[mBEEF] LuZnSbO (P4/nmm) (remark: doubtful: it includes the strain energy of another functional's geometry): ΔEf = -1.71 eV/atom
[PET-OMAD-S (machine-learned potential)] AgIn (R-3m): ΔEf = 0.00 eV/atom
[LAK] PbSi4C4Sn (Cm) (remark: doubtful: it includes the strain energy of another functional's geometry): ΔEf = 0.60 eV/atom
[HSE06] Mg8Ag6AlIn (I4/mmm): ΔEf = -0.18 eV/atom